crystal	case	functional	remark	ionization energy [eV]
In2Ga4Te5Se	neutral Se on the Te site (site 5 of 5) in a sheet, 36-atom cell	HSE	doubtful	5.59